formula & space group & system & functional & result \\
\hline
Cs$_{2}$PtSe$_{2}$ & No. 71 & - & r2SCAN+rVV10 & shear modulus 14 GPa; Young's modulus 37 GPa \\
Cs$_{2}$Ga$_{2}$As$_{2}$O & No. 12 & - & r2SCAN+rVV10 & energy of formation -1.02 eV/atom \\
β-As2Te3 & R-3m & As vacancy & the study of a defect in DD-RSH-CAM (with r2SCAN+rVV10's lattice and size correction) & defect's donor level by DD-RSH-CAM, below the conduction-band bottom 0.30 eV; defect's acceptor level by DD-RSH-CAM, above the valence-band top 0.07 eV; defect's deepest level by DD-RSH-CAM, from the nearer band edge 0.07 eV \\
(20$\bar{1}$) Zr$_{2}$RhGe$_{2}$ surface & No. 12 & - & r²SCAN & work function 3.68 eV \\